With PBE+D4, we obtain for a neutral vacancy on the Zn sublattice (V_Zn) (next to 3 S and 1 Se) in Zn2SSe (R3m) (28-atom supercell, elemental reference states) (remark: doubtful: it includes the strain energy of another functional's geometry) a ΔEf of 3.58 eV.